CsMnGa2(PO4)3·2H2O in C2/c was studied in r2SCAN+U, where its distance between the nearest hydrogen and oxygen atoms equals 0.98 Å, its distance between the nearest phosphorus and oxygen atoms equals 1.51 Å, its distance between the nearest gallium and oxygen atoms equals 1.86 Å, its distance between the nearest manganese and oxygen atoms equals 2.08 Å and its distance between the nearest cesium and oxygen atoms equals 3.09 Å.